mTASK gives Rb₂ZrCl₂Br₄ (space group #12) (remark: doubtful) a conduction-band effective mass of 3.58 m0.
r²SCAN predicts that Cd₅ZnS₄Te₂ (space group #156) (remark: doubtful: the gap is so narrow that the bands may be inverted) has a conduction-band effective mass of 0.11 m0.
r2SCAN+D3(BJ) predicts that Ga₂TaNbO₈ (space group #3) (remark: doubtful) has a conduction-band effective mass of 1.19 m0.
r2SCAN+D3(BJ)-ATM gives Ba₂Y₂O₅ (space group #12) a conduction-band effective mass of 0.71 m0.
HSE03 gives Pb₃HgSe₂Te₂ (space group #166) a conduction-band effective mass of 0.17 m0.
r²SCAN gives ZnCdH2O2F2 (space group Pm) a conduction-band effective mass of 0.39 m0.
r2SCAN+D3(BJ) predicts that Cs₃NaAu₂AsP (space group #6) has a conduction-band effective mass of 0.44 m0.
DFT-LDA predicts that Al₃As₂Sb (space group #156) has a conduction-band effective mass of 0.32 m0.
r²SCAN predicts that Y₄SiGe₃O₁₄ (space group #6) has a conduction-band effective mass of 0.51 m0.
EV93 predicts that BaSO4 (space group I41/amd) has a conduction-band effective mass of 0.57 m0.
optB88-vdW predicts that W₂STeSe₂ (space group #8) has a conduction-band effective mass of 0.66 m0.
optB88-vdW gives Rb₂TaNbS₆ (space group #44) a conduction-band effective mass of 0.74 m0.
HSE gives RbCdCl₃ (space group #194) a conduction-band effective mass of 0.40 m0.
DFT-LDA gives GaAlN₂ (space group #156) (at 6 GPa) a conduction-band effective mass of 0.26 m0.
HSE06+D3(BJ) gives TlIn3H4S4 (space group P1) a conduction-band effective mass of 0.32 m0.
r²SCAN predicts that SrPtAs₂O₈ (space group #12) (remark: doubtful) has a conduction-band effective mass of 1.61 m0.
DFT-LDA predicts that KNO3 (space group R3m) has a conduction-band effective mass of 2.80 m0.
rev-vdW-DF2 predicts that CaThI₆ (space group #12) has a conduction-band effective mass of 0.98 m0.
HSE predicts that HgSb₂Te₂Cl₂ (space group #12) has a conduction-band effective mass of 0.15 m0.
GGA-PBEsol gives BeCuInSe3 (space group Cm) a conduction-band effective mass of 0.08 m0.
HSE12s gives SrPbNb₂O₈ (space group #12) a conduction-band effective mass of 2.56 m0.
GGA-PBEsol predicts that K₂Sn₂Se₅O (space group #1) (remark: doubtful: it relaxed to a cell whose proportions differ from the given one's by over 8%) has a conduction-band effective mass of 0.73 m0.
r²SCAN predicts that B₆P₂AsSb₃ (space group #156) (remark: doubtful: the gap is so narrow that the bands may be inverted) has a conduction-band effective mass of 0.38 m0.
r²SCAN gives Ga2Al2Te5Se (space group P1) (remark: doubtful) a conduction-band effective mass of 0.49 m0.
MS1 gives FrAuSe (space group Cmcm) a conduction-band effective mass of 0.25 m0.
GGA-PBEsol gives KRb₃Sr₄Bi₄ (space group #107) a conduction-band effective mass of 0.15 m0.
GGA-PBEsol gives RaMgSbH (space group P3m1) a conduction-band effective mass of 0.25 m0.
HSE06+D3(BJ) predicts that SnZnSe₂ (space group #160) has a conduction-band effective mass of 0.33 m0.
GGA-PBEsol gives InAlN2 (space group P3m1) (+0.5% uniaxial strain along [0001]) a conduction-band effective mass of 0.14 m0.
r2SCAN+rVV10 gives Mo₃S₂SeTe₃ (space group #8) a conduction-band effective mass of 0.59 m0.
r2SCAN+D3(BJ)-ATM predicts that BiNbO4 (space group C2/c) has a conduction-band effective mass of 1.17 m0.
GGA-PBEsol predicts that MgZn4SeTe4 (space group R3m) has a conduction-band effective mass of 0.12 m0.